Calculated properties

* Pb5ZnSe2Te4 (P3m1): DFT (PBEsol) volume 38.4 Å³ per atom